Compound	Symmetry	System	Functional	Remark	Formation energy [eV]
As1 B1 Ga1 P1	R3m	neutral B-on-As antisite defect (B<sub>As</sub>), 28-atom supercell, -1.2% in-plane biaxial strain, (0001)-oriented in the ordered crystal's frame, pure-element reservoirs	PET-OMat-S (machine-learned potential)	-	2.1
SnGe11	Pm	neutral Ge vacancy (site 4 of 11), 24-atom cell, Sn-rich	DFT-r2SCAN	doubtful: a label or description may not fit the structure that was computed	1.8
ordered GeS<sub>0.375</sub>Te<sub>0.625</sub>	Pm	neutral H interstitial (H<sub>i</sub>), vs. pure elements, 32 atoms/cell	DFT-HSE06	doubtful: it includes the strain energy of another functional's geometry	1.5
Ca1 Co2 Ge1 Si1	I4mm	neutral N interstitial (N<sub>i</sub>), vs. pure elements, 25 atoms/cell	PET-MAD-S 1.6 (machine-learned potential)	-	-0.2
ordered BiSbSe<sub>0.5</sub>Te<sub>2.5</sub>	C2/m	neutral F interstitial (F<sub>i</sub>), vs. pure elements, 30 atoms/cell	HSE06+D3(BJ)	doubtful: it includes the strain energy of another functional's geometry	-2.0
Mg3Cd2Zn3O8	P3m1	neutral Zn-on-Mg antisite (site 3 of 3), 48-atom cell, from the pure elements	DFT-r2SCAN	-	2.4
Mg2ZrO4	C2/m	neutral Zr vacancy, 42-atom cell, from the pure elements	DFT-HSE06	-	17.7
ordered ZnS<sub>0.25</sub>Se<sub>0.75</sub>	P-43m	neutral vacancy on the Zn sublattice (V<sub>Zn</sub>), vs. pure elements, 32 atoms/cell	DFT (LDA)	doubtful: it includes the strain energy of another functional's geometry	3.4
intermetallic Ta<sub>3</sub>Au	P4/mmm	neutral vacancy on the Au sublattice (V<sub>Au</sub>), in the tantalum-rich limit, using a cell of 32 atoms	OFR2	doubtful: it includes the strain energy of another functional's geometry	2.3
intermetallic TiMoNi<sub>2</sub>Al<sub>4</sub>	Pmm2	neutral vacancy on the Ni sublattice (V<sub>Ni</sub>) (next to 6 Al, 4 Ni and 2 Ti), vs. pure elements, 32 atoms/cell	DFT-HSE06	doubtful: it includes the strain energy of another functional's geometry	1.3
Nb1 S3 Se1 W1	-	neutral S-on-Se antisite defect (S<sub>Se</sub>) in a sheet, vs. pure elements, 36 atoms/cell	r2SCAN+SOC	doubtful: it includes the strain energy of another functional's geometry	-0.4
BaPd6Sb4	P-6m2	neutral Sb vacancy (6-fold site), 33-atom cell, from the pure elements	DFT-r2SCAN	-	1.3
Sn3PtS8	R-3m	neutral Pt-on-S antisite (next to 3 Sn), 24-atom cell, from the pure elements	MACE-MPA-0+D3(BJ) (machine-learned potential)	-	1.6
niobium tungsten aluminum nitride NbW<sub>4</sub>AlN<sub>6</sub>	P3m1	neutral vacancy on the N sublattice (V<sub>N</sub>) (site 2 of 6), vs. pure elements, 48 atoms/cell	DFT-HSE06	doubtful: it includes the strain energy of another functional's geometry	0.5
copper germanide Cu<sub>5</sub>Ge	R32	neutral N interstitial (N<sub>i</sub>), in the copper-rich limit, using a cell of 24 atoms	DFT-PBEsol	doubtful: two programs disagree under PBEsol	2.1
scandium zirconium phosphide ScZrP<sub>2</sub>	R-3m	neutral vacancy on the Sc sublattice (V<sub>Sc</sub>), vs. pure elements, 52 atoms/cell	DFT-PBEsol	doubtful	4.3
ordered W<sub>0.6</sub>Mo<sub>0.4</sub>Ge<sub>0.2</sub>Si<sub>1.8</sub>	Fmm2	neutral Ge-on-W antisite defect (Ge<sub>W</sub>) (next to 3 Ge and 7 Si), vs. pure elements, 45 atoms/cell	DFT-HSE06	doubtful: it includes the strain energy of another functional's geometry	5.8
B2 Ba2 Cl1 O6 Y1	P2<sub>1</sub>/m	neutral vacancy on the Ba sublattice (V<sub>Ba</sub>) (11-fold site), vs. pure elements, 48 atoms/cell	MACE-MPA-0+D3(BJ) (machine-learned potential)	-	6.9
CdAs2	Pna21	neutral As vacancy (site 1 of 2), 24-atom cell, Cd-rich	PET-OMAD-S (machine-learned potential)	-	1.4
La2Ni3IrGe4	P4mm	neutral Ge-on-Ni antisite (5-fold site), 30-atom cell, from the pure elements	DFT-r2SCAN	-	0.5
Cr3GaC2	P63/mmc	neutral C vacancy, 48-atom cell, from the pure elements	BEEF-vdW	doubtful: it includes the strain energy of another functional's geometry	0.7
intermetallic LaRhGa	P6<sub>3</sub>/mmc	neutral vacancy on the Rh sublattice (V<sub>Rh</sub>), vs. pure elements, 24 atoms/cell	AM05	doubtful: it includes the strain energy of another functional's geometry	1.8
magnesium zinc sulfide Mg<sub>2</sub>Zn<sub>5</sub>S<sub>7</sub>	R3m	neutral vacancy on the Mg sublattice (V<sub>Mg</sub>) (site 2 of 2), vs. pure elements, 42 atoms/cell	PET-OMat-S (machine-learned potential)	-	5.2
PdCuGaO4	Imma	neutral Cu vacancy, 28-atom cell, from the pure elements	DFT-r2SCAN	-	1.7
CaLaGaSi	Amm2	neutral Si interstitial, 28-atom cell, from the pure elements	r2SCAN+D3(BJ)-ATM	doubtful: it includes the strain energy of another functional's geometry	1.1
BaFeAl3	Pm-3m	neutral Al-on-Fe antisite, 35-atom cell, from the pure elements	DFT-PBEsol	-	2.6
intermetallic LaY<sub>2</sub>ScIn<sub>4</sub>	R-3m	neutral vacancy on the Sc sublattice (V<sub>Sc</sub>), vs. pure elements, 32 atoms/cell	r2SCAN+SOC	-	1.2
gadolinium platinum germanide GdPt<sub>2</sub>Ge<sub>2</sub>	P4/nmm	neutral vacancy on the Pt sublattice (V<sub>Pt</sub>) (4-fold site), vs. pure elements, 30 atoms/cell	DFT-PBEsol	-	1.3
S1 Se3 Ta1 W1	P-3m1	neutral Cu interstitial (Cu<sub>i</sub>), vs. pure elements, 36 atoms/cell	DFT-HSE06	doubtful: it includes the strain energy of another functional's geometry	0.7
Sr3BeN2O	P4/mmm	neutral Be vacancy, 28-atom cell, from the pure elements	DFT-PBEsol	-	4.8
W2MoN3	C2	neutral N vacancy, 36-atom cell, from the pure elements	BEEF-vdW	doubtful: it includes the strain energy of another functional's geometry	-0.3
La8As3PS4	R-3m	neutral H interstitial, 32-atom cell, from the pure elements	PET-OMat-S (machine-learned potential)	-	0.1